| Compound | Space group | System | Theory | Remark | Result |
|---|---|---|---|---|---|
| MnAlO3 | R-3 | - | PBEsol | not the ground state | lowest optical phonon at the zone centre (negative if imaginary) -98.67 cm⁻¹ |
| tetragonal AuZr | P4/nmm, no. 129 | - | r²SCAN | - | lowest optical phonon at the zone centre (negative if imaginary) 88.33 cm⁻¹ |
| monoclinic PRuSe | P21/c, no. 14 | under 12 GPa pressure | rev-vdW-DF2 | - | lowest optical phonon at the zone centre (negative if imaginary) 137.2 cm⁻¹ |
| monoclinic AgAu2In | C2/m, no. 12 | - | SevenNet-0 (machine-learned potential) | - | lowest optical phonon at the zone centre (negative if imaginary) 54.00 cm⁻¹ |
| orthorhombic Cu2GeS2Te | Imm2, no. 44 | under uniaxial strain of +2% in the [010] direction, other dimensions fixed | PBEsol | - | lowest optical phonon at the zone centre (negative if imaginary) 67.61 cm⁻¹ |
| Cd2SnS3 | P-3m1 | - | LDA | - | lowest optical phonon at the zone centre (negative if imaginary) 69.94 cm⁻¹ |
| CaMgCu | P4/nmm | - | MACE-MPA-0 (machine-learned potential) | - | lowest optical phonon at the zone centre (negative if imaginary) 92.20 cm⁻¹ |
| W2TiSiC4 | P3m1 | +2% biaxial strain in the (0001) plane, other dimensions held | r²SCAN | - | lowest optical phonon at the zone centre (negative if imaginary) 70.60 cm⁻¹ |
| rhombohedral Al4As4CaSe | R3m, no. 160 | - | r²SCAN | - | lowest optical phonon at the zone centre (negative if imaginary) -25.03 cm⁻¹; mean electronic relative permittivity 7.487; long-wavelength refractive index (mean over directions) 2.736 |
| tetragonal CdSn3Te4 | P4/mmm, no. 123 | - | LDA | - | lowest optical phonon at the zone centre (negative if imaginary) 23.58 cm⁻¹ |
| tetragonal C4Ti4V | I4/m, no. 87 | - | PBEsol | - | lowest optical phonon at the zone centre (negative if imaginary) 224.4 cm⁻¹ |
| NaH2I | P21/m | - | r2SCAN+D3(BJ) | - | lowest optical phonon at the zone centre (negative if imaginary) -78.46 cm⁻¹ |